{"formula": "C54 TiSi2", "sg": "Fddd", "case": "-2% uniaxial strain along [001]", "xc": "PBE", "density of states within about 0.2 eV of the Fermi level [states/eV per atom]": 0.354, "energy relative to the unstrained cell [meV/atom]": 7.354, "uniaxial stress, positive in tension [GPa]": -8.380}